Computed values

Pb2MnSe2Te (P3m1) / DFT (PBEsol) / formation enthalpy: -0.34 eV/atom
MoReS2TeSe (Pm), superlattice with a 1 + 1 repeat / rev-vdW-DF2 / formation enthalpy: -0.43 eV/atom
SnPbSi2CGe3 (Pmm2), superlattice with a 1 + 1 repeat / DFT-LDA (remark: doubtful: it includes the strain energy of another functional's geometry) / formation enthalpy: 0.34 eV/atom
AgCuIn2S4 (I-4) / PET-OMat-S (machine-learned potential) / formation enthalpy: -0.47 eV/atom
In2GaSb3 (P3m1) / r2SCAN meta-GGA (remark: doubtful: it includes the strain energy of another functional's geometry) / formation enthalpy: -0.21 eV/atom
anti-Ruddlesden–Popper Ca4As2O / r2SCAN meta-GGA / formation enthalpy: -1.96 eV/atom
ordered In0.25Ga0.25Al0.5As0.75Sb0.25 (P1), superlattice with a 1 + 1 repeat / PET-MAD-S 1.6 (machine-learned potential) / formation enthalpy: -0.42 eV/atom
GeSiAs2O (Cc) / DFT (PBEsol) / formation enthalpy: -0.54 eV/atom
MoTe2, two-dimensional crystal / LDA+SOC (remark: doubtful: it includes the strain energy of another functional's geometry) / formation enthalpy: -0.21 eV/atom
TaWMo4 (Cmmm), superlattice with a 1 + 1 repeat / DFT (PBEsol) / formation enthalpy: -0.05 eV/atom
HfTiTa2N4 (Pmm2), 2 + 2 superlattice / DFT (PBE) / formation enthalpy: -1.38 eV/atom
CoNiGe4 (R-3m) / DFT (PBE) (remark: doubtful: it includes the strain energy of another functional's geometry) / formation enthalpy: -0.15 eV/atom